crystal	space group	functional	net magnetic moment [μB per atom]
Ni$_{2}$Y$_{7}$S$_{2}$	Imm2, orthorhombic	r2SCAN meta-GGA	0.13
SnRb$_{3}$Cl$_{6}$	P2$_{1}$/c, monoclinic	r2SCAN+rVV10	0.00
MoMgF$_{6}$	P$\bar{3}$1c, trigonal	r2SCAN+U	0.00
Cr3Sn2Se8	C2/m	r2SCAN meta-GGA	0.00
Fe5CoGa2	Pbam	r2SCAN meta-GGA	1.78
Ru$_{2}$CeSiC	Cmcm, orthorhombic	r2SCAN meta-GGA	0.00
Co2WGa	P4/mmm	r2SCAN meta-GGA	0.00
Cl₉Cs₃Mn₂Zn	R3m	r2SCAN+U+rVV10	0.00
Au$_{12}$Ag$_{3}$Ti	P4/mmm, tetragonal	r2SCAN meta-GGA	0.00
In$_{2}$MnSe$_{2}$S$_{2}$	C2, monoclinic	r2SCAN+rVV10	0.00
MgCu$_{5}$Cl$_{12}$	C2/m, monoclinic	r2SCAN+U+rVV10	0.00
CuSc$_{3}$Se	Cmcm, orthorhombic	r2SCAN meta-GGA	0.00
Fe2Ir9Cu	P4/mmm	r2SCAN meta-GGA	0.00
Y2Ru5Zn5	Pmmm	r2SCAN meta-GGA	0.11
Ni6ZnAl	P4/mmm	r2SCAN meta-GGA	0.29
SnAl$_{3}$Sr$_{4}$	Pmm2, orthorhombic	r2SCAN meta-GGA	0.08
UBr3F	C2/m	r2SCAN+rVV10	0.40
USbAs	P4/nmm, tetragonal	r2SCAN meta-GGA	0.00
Cu$_{3}$Ca$_{2}$O$_{5}$	Cmmm, orthorhombic	r2SCAN meta-GGA	0.00
Al$_{6}$RuCo$_{5}$	Cmmm, orthorhombic	r2SCAN meta-GGA	0.00
Fe$_{5}$MnGe$_{3}$	P$\bar{3}$1m, trigonal	r2SCAN meta-GGA	1.25
Bi2AmO4At	P4/mmm	r2SCAN meta-GGA	0.00
UBaRbO$_{4}$	I4mm, tetragonal	r2SCAN+U	0.00
Fe$_{8}$Zr$_{3}$Mg	R3m, rhombohedral	r2SCAN meta-GGA	1.20
LaCoNi2	R3m	r2SCAN meta-GGA	0.51
RbO$_{8}$	C2/m, monoclinic	r2SCAN+rVV10	0.33
PuAgNaSe$_{3}$	Cmcm, orthorhombic	r2SCAN+rVV10	0.00
VCsCl$_{14}$	C2, monoclinic	r2SCAN+rVV10	0.00
IrCuBa$_{2}$O$_{6}$	I4/mmm, tetragonal	r2SCAN meta-GGA	0.00
Cs2MoCl4F2	C2/m	r2SCAN+U+rVV10	0.00
Ga$_{12}$FeY$_{4}$	Im$\bar{3}$m, cubic	r2SCAN meta-GGA	0.11
Ni$_{3}$Mo$_{2}$Ge	P6$_{3}$/mmc, hexagonal	r2SCAN meta-GGA	0.00